Simulation summary

Within derived from the RPA on formation and cohesion (on r²SCAN's orbitals), AlSc₃C₂ (P6₃/mmc, #194) is found to have a RPA heat of formation per unit mass of 1.460 kJ/g.

Nb₇S₈ (P3m1, #156) was studied in derived from the RPA on formation and cohesion (on r²SCAN's orbitals), where its RPA heat of formation per unit mass equals 1.833 kJ/g.

Within derived from the RPA on formation and cohesion (on r²SCAN's orbitals), Nb₃SeS₃ (P6₃/m, #176) is found to have a RPA heat of formation per unit mass of 1.725 kJ/g.

Within derived from the RPA on formation and cohesion (on r²SCAN's orbitals), thiospinel Cr₂MgS₄ is found to have a RPA heat of formation per unit mass of 3.110 kJ/g.